| Crystal | Space group | System | Method | Remark | Result |
|---|---|---|---|---|---|
| amorphous InGaZnO4 | - | Ga atom (bonded to 4 O; 3.55 Å from the defect) at an O vacancy (charge +2; the missing O was bonded to 2 In and 1 Zn; nearest metals Zn at 2.0 Å, In at 2.1 Å, In at 2.3 Å, Zn at 2.7 Å and Zn at 3.1 Å) | r2SCAN | not checked against measurements; a learned potential made the glass; without the cell's charged background, about 0.2 eV higher per unit of positive charge; with the core hole its sign may differ | initial-state contribution to the Ga 1s binding energy shift from the average over Ga atoms in the defect-free film -0.11 eV; Ga 1s binding energy shift in the initial-state approximation, relative to the same atom without the defect -0.06 eV |
| α-Al2O3 | - | Cl_O-Vac_O pair, charge 0, spin 1/2, about C1 symmetry, nucleus: Al with 5 O at 1.86 to 2.05 Å, 2.43 Å from the atom with the most spin | DD-PBE0 on HSE06 geometries | - | quadrupole coupling constant CQ(²⁷Al) -13.1 MHz; local spin population from Voronoi analysis 0.194 electrons |
| gaseous Y(OMe)2 | - | name: dimethoxoyttrium | binary-encounter-Bethe (BEB) theory on Hartree-Fock orbitals with an ωB97M-V threshold | not checked against measurements; Hartree-Fock's electronic state may differ from DFT's | σ_ion (total, electron impact, 50 eV) 13.0 Å²; σ_ion (total, electron impact, 70 eV) 13.6 Å²; σ_ion (total, electron impact, 100 eV) 13.3 Å²; σ_ion (total, electron impact, 200 eV) 10.6 Å²; σ_ion (total, electron impact, 500 eV) 6.34 Å²; σ_ion (total, electron impact, 1000 eV) 3.87 Å² |
| a-InGaZnO (In:Ga:Zn = 3:1:1) | - | O atom (of a hydroxyl; neighbours Ga at 1.88 Å (which has 4 O), In at 2.36 Å (5 O); H at 0.993 Å; 0.99 Å from the defect) at an O vacancy holding two H (charge +2; as one H on metal and a hydroxyl; the missing O was bonded to 3 In and 1 Ga; nearest metals Ga at 1.7 Å, In at 2.3 Å, In at 2.6 Å, In at 2.9 Å and In at 3.3 Å) | HSE06 on r2SCAN geometries | such values missed their lab check; a learned potential made the glass | ¹⁷O C_Q 6.24 MHz; quadrupolar asymmetry parameter ηQ 0.39 |
| gas-phase reaction Si(iPr)F3 → SiHF3 + propene | - | - | transition-state theory on CCSD(T)//PBE0-D3(BJ) | not checked against measurements | log10(k∞/s⁻¹) at 200 °C -26.7; log10(k∞/s⁻¹) at 300 °C -19.8; log10(k∞/s⁻¹) at 400 °C -14.9 |
| 4H-SiC(0001), with one H on each top Si atom, after adsorbing 12.2 O per nm² | - | removal of one surface atom as Si(g), 0.98 nm² cell | r2SCAN+rVV10 | not checked against measurements; a rebuilt layer, which a real surface needn't reach; an upper bound; on the hexagonally stacked one of this polytype's two terraces | ΔE_rem (minimum over sites found, any ligands supplied by the surface) 12.96 eV |
| the gas-phase dissociative electron attachment e⁻ + PHMe2 → PMe2 + H⁻ | - | - | B2GP-PLYP-D3(BJ)//ωB97X-D3(BJ) | not checked against measurements | 0 K thermochemical threshold energy 2.77 eV |
| WCl4/W(110) | - | - | rev-vdW-DF2 | - | ΔZPVE on adsorption 0.03 eV; adsorbate net charge from Bader charge analysis -1.36 e; work function shift on adsorption at 1 adsorbate per 1.14 nm² -0.30 eV; largest harmonic frequency of the adsorbed species 300 cm^-1 |
| amorphous SiO2 surface with OSiMe3 and OH coverages of 2.1 and 2.1 nm⁻², respectively | - | etch step (*O)3Si(OSi(CH3)3) + HCl(g) → (*O)2SiCl(OSi(CH3)3) + *OH (HCl breaking the Si-O back bond), at the Si that starts bonded to O at 1.59, O at 1.61, O at 1.65 and O at 1.65 Å, whose 1.65 Å bond breaks, 1.45 nm² cell | HSE06-D3(BJ)//r2SCAN+rVV10 with a ωB97M-V cluster correction | r2SCAN+rVV10 missed its lab check on barriers; one patch of a glass that a learned potential made; one site of one small amorphous model | ΔE‡ relative to the adsorbed reactants 1.65 eV; ETS (relative to separated reactants) 1.30 eV; reverse activation energy 2.19 eV |
| monoclinic ZrO2 | - | Zr_i center, charge -1, spin 1/2, about C1 symmetry | PBEsol on HSE06 geometries | - | total oxygen spin population 0.28 electrons; total zirconium spin population 0.72 electrons |
| SiF3N(CH3)2(a) → N(CH3)2(a) + SiF3(a) at the Si-terminated NiSi2(111) surface | - | - | RPBE//rev-vdW-DF2 | not checked against measurements | reaction energy for separately adsorbed reactants and products -0.39 eV |
| wurtzite CoO(0001) with 5.7 bridging OH per nm² (a model of cobalt's native oxide) | - | reaction O-H* + HfCp(OMe)3 → O-Hf(C5H5)(OMe)2* + MeOH (HfCp(OMe)3 = (cyclopentadienyl)trimethoxohafnium), 1.40 nm² cell | r2SCAN+rVV10 | not checked against measurements | ΔEr for forming the adsorbed products from the non-interacting reactants -1.99 eV; net reaction energy with reactants and products at infinite separation -1.22 eV; desorption energy of the gaseous by-product 0.77 eV |
| an isolated pair of neutral Y and Tl atoms | - | lowest electronic state found | scalar-relativistic r2SCAN | - | energy separation of the two lowest-lying electronic configurations found at an internuclear distance of 1.6 Å 0.09 eV; energy separation of the two lowest-lying electronic configurations found at an internuclear distance of 1.8 Å 0.24 eV; energy separation of the two lowest-lying electronic configurations found at an internuclear distance of 2 Å 0.24 eV; energy separation of the two lowest-lying electronic configurations found at an internuclear distance of 2.2 Å 0.05 eV; energy separation of the two lowest-lying electronic configurations found at an internuclear distance of 2.4 Å 0.26 eV; energy separation of the two lowest-lying electronic configurations found at an internuclear distance of 2.6 Å 0.34 eV |
| clean (110)-oriented NiAl surface | - | C atom (bonded to 3 F, and to Al of the surface) of intact adsorbed CF3, coverage 1.08 per nm² | r2SCAN on r2SCAN+rVV10 geometries | at best metastable, as a reacted form is lower | Q_Bader of C (ground state) 1.28 e; Bader charge of C with the core hole (hole charge included) 0.75 e; ΔN_Bader of the adsorbate (core-hole state minus ground state, overestimates charge transfer) 0.36 |
| gaseous Mo(C6H6)(CO) | - | name: (benzene)(carbonyl)molybdenum | binary-encounter-Bethe (BEB) theory on Hartree-Fock orbitals with an ωB97M-V threshold | not checked against measurements; Hartree-Fock's electronic state may differ from DFT's | σ_ion (total, electron impact, 8 eV) 0.719 Å²; σ_ion (total, electron impact, 10 eV) 2.19 Å²; σ_ion (total, electron impact, 12 eV) 3.72 Å²; σ_ion (total, electron impact, 15 eV) 6.10 Å²; σ_ion (total, electron impact, 20 eV) 10.3 Å²; σ_ion (total, electron impact, 30 eV) 16.5 Å² |
| formation of SiCl2* and an adsorbed fluorine atom from SiCl2F* on silicon-terminated C49-type TiSi2(021) (Miller indices for a < c < b) | - | - | harmonic transition-state theory on RPBE//rev-vdW-DF2 | - | base-10 logarithm of the forward reaction rate constant in s⁻¹ at 200 °C 4.0; base-10 logarithm of the forward reaction rate constant in s⁻¹ at 300 °C 5.6; base-10 logarithm of the forward reaction rate constant in s⁻¹ at 400 °C 6.7; lg(k_rev/s⁻¹) at 300 °C, site-normalised, unit coverages 6.1 |
| H-covered Si(001)-2×1 | - | reaction H* + H* → H2(g) (recombinative desorption; both atoms leave one Si atom) with both atoms from the first of two neighbouring top atoms that aren't dimerised (SiH-H and GeH-H), 2.36 nm² cell | HSE06-D3(BJ)//r2SCAN+rVV10 | not checked against measurements; includes a rearrangement after desorption | desorption energy of the gaseous product -0.14 eV |
| clean TiN (100) facet | - | bis(ethylcyclopentadienyl)ruthenium adsorbed on a full inhibitor layer of acetic acid (bound by AcOH → C2H3O2* + ½ H2; 5.6 per nm²), 1.78 nm² cell | optB88-vdW//r2SCAN+rVV10 | not checked against measurements | molecular E_ads, negative for exothermic adsorption -0.76 eV |
| SiF2N(CH3)2(a) → N(CH3)2(a) + SiF2(a) at the Si-terminated TaSi2(10-12) surface | - | - | RPBE//rev-vdW-DF2 | not checked against measurements | reaction energy for separately adsorbed reactants and products 0.55 eV |
| CH2OH/Mo(110) | - | - | rev-vdW-DF2 | this method missed its lab check | formation energy E_f with respect to gaseous CH4, H2O and H2 0.48 eV |
| amorphous oxide of Ga and Zn in the atomic ratio 2:1 | - | O atom (neighbours Ga at 1.83 Å (which has 5 O), Ga at 1.83 Å (3 O), Zn at 1.97 Å (3 O); 2.46 Å from the defect) at an O vacancy holding two H (charge +1; as two H on metals; the missing O was bonded to 2 Ga and 1 Zn; nearest metals Zn at 1.8 Å, Ga at 1.9 Å, Ga at 2.2 Å, Ga at 3.0 Å and Ga at 3.3 Å) | HSE06 on r2SCAN geometries | a learned potential made the glass; the structure isn't a minimum in HSE06; this form is never the stable one in HSE06 | spin-up minus spin-down s-electron count in the atomic PAW sphere 0.004 electrons; p-orbital spin population in the atom's PAW sphere 0.042 electrons |
| rutile TiO2 with 1 Ca for Ti and 2 interstitial H in 8 formula units | - | lowest arrangement found, stress-free, space group Cm, the ideal rutile cell's axes a ≤ b | PBEsol | the same calculation in PBEsol on the r2SCAN+rVV10 structure missed its lab check | ε∞,aa 5.97; relative permittivity at optical frequencies for E ∥ b 6.31; ε∞ (E ∥ c) 6.54 |
| SiO2-capped Si0.75Ge0.25(001) pseudomorphically strained to silicon | - | Si atom (bonded to 1 H at 1.51 Å and 4 O at 1.71 to 1.74 Å; bonded to the added H; 3.2 Å into the amorphous SiO2 from the interface) at interstitial H (charge -1; 4.3 Å into the amorphous SiO2 from the interface) in a stack | PBEsol ΔSCF on HSE06 geometries | atoms' shifts narrowly missed their lab check; one small model of the interface; the alloy is an ordered stand-in; the frozen core made Si's shifts 12% too large in test molecules; includes this model's interface dipole | shift in the silicon 2p core-electron binding energy from its mean inside the pristine Si0.75Ge0.25 2.02 eV; initial-state contribution to the Si 2p core-level shift relative to the mean line position inside defect-free Si0.75Ge0.25 0.06 eV; contribution of final-state effects to the silicon 2p XPS peak shift from the mean position inside the Si0.75Ge0.25 without the defect 1.96 eV |
| one NH3 molecule on free-standing monolayer h-BN with a ten-atom hole (two fused rings) whose 8 rim atoms each carry one H | - | the relaxed defect's two sides differ, and one is called the upper | r2SCAN+rVV10 | a lower path may be missing | vibrational zero-point correction to the saddle-point energy for permeation, measured from the free gas 0.055 eV |
| Al3 Ti1 | I4/mmm | off-center H_Al, the 2b Al site, D022 structure | r2SCAN | not checked against measurements | defect formation energy relative to the lowest-energy H site at the Al-rich limit where a native defect becomes spontaneous 2.19 eV; defect formation energy relative to the lowest-energy H site at the Ti-rich limit where a native defect becomes spontaneous 1.53 eV; formation energy relative to the most stable H site, at the midpoint of the chemical potential range 1.86 eV |
| gas-phase dissociation PdCp(NH2)⁺ → Pd(NH2) + Cp⁺ | - | - | ωB97M-V//ωB97X-D3(BJ) | not checked against measurements | dissociation energy at 0 K 3.28 eV |
| gaseous SiMe(SiH3) | - | name: methyl(silyl)silicon | ωB97M-V//ωB97X-D3(BJ) | not checked against measurements | vertical ionization potential 8.19 eV; adiabatic ionization energy (AIE) 7.67 eV; VEA 1.00 eV; adiabatic electron affinity 1.20 eV; VDE (anion) 1.30 eV |
| transition state in the aqueous cleavage of the In-O bond of In(OH)F(H2O)-OIn(OH)2(H2O) (a cluster model of In2O3) by acid hydrolysis with H3O⁺ | - | 3 further explicit waters, etchant at 1 mol/L, hydrolysis; at this point: In-O breaks | B3LYP-D4/C-PCM | - | length of the In–O bond to the leaving group 3.017 Å; unsigned wavenumber of the imaginary mode 113 cm^-1 |
| a-HfAl2O5 | - | reaction Al-O + NH3 → Al-NH2 + H-O of one molecule with one Al-O bond, at one 1.82 Å bond picked as typical, with the attacked Al bonded to 5 O, and the leaving O to 3 Al at angles of 98° and 132° to the bond | r2SCAN on r2SCAN+rVV10 geometries | barely checked against measurements; a learned potential made the glass; other bonds change too; probably about 0.2 eV too low, to judge by coupled cluster on molecules; the search is unsure in glasses with a metal; the attacked bond doesn't fully break | ΔE‡ (relative to the separated gas molecule and glass) 3.19 eV |
| an isolated pair of neutral C and Pb atoms | - | lowest electronic state found, relative to the separate atoms | scalar-relativistic LDA | not checked against measurements | V(r = 0.5 Å) 803.5 eV; V(r = 0.6 Å) 451.2 eV; V(r = 0.7 Å) 260.9 eV |
| gas-phase reaction vtms → Si(CH3)2(CHCH2) + CH3 | - | vtms: vinyltrimethylsilane, SiC5H12 | a collision-limit estimate on PBE0-D3(BJ) with Lindemann falloff | not checked against measurements | log10 of the upper-bound rate coefficient in s⁻¹ (300 °C, 100 Pa N2 buffer gas) -14.1 |
| disordered RuO2/Ru(0001) with 3.8 OH nm⁻², a stand-in for ruthenium's native oxide | - | reaction O-H* + MoF6 → O-MoF5* + HF, 1.57 nm² cell | r2SCAN+rVV10 | not checked against measurements; a structure isn't fully relaxed; one patch of a glass that a learned potential made; the reference surface relaxed to a lower form | ΔEr for forming the adsorbed products from the non-interacting reactants -1.44 eV; net reaction energy with reactants and products at infinite separation -0.74 eV |